DFT results

- scandium gallium oxide (Sc3GaO) in Pm-3m: DFT-r2SCAN rms displacement along one axis at 298 K (Sc) 0.083 Å, rms displacement along one axis at 298 K (Ga) 0.081 Å, rms displacement along one axis at 298 K (O) 0.070 Å
- Cs2KMn(CN)6 in P21/c: DFT-r2SCAN rms displacement along one axis at 298 K (Cs) 0.218 Å, rms displacement along one axis at 298 K (K) 0.178 Å, rms displacement along one axis at 298 K (Mn) 0.157 Å, rms displacement along one axis at 298 K (C) 0.185 Å, rms displacement along one axis at 298 K (N) 0.238 Å